Computed values

PBEsol gives the band of the antisymmetric Si-Cl stretch of Cl bonded to Si (one mode per cell) at the reacting site after the step SiH2Cl2(g) → SiHCl2* + H* (at the two atoms of one dimer (bare Si and bare Si)) on clean Si(001)-(2×1) surface (cell covering 2.4 square nanometres) (remark: not checked against measurements; the product may have lower forms) an IR intensity per cell from the dynamic dipole normal to the surface of 0.1 km/mol.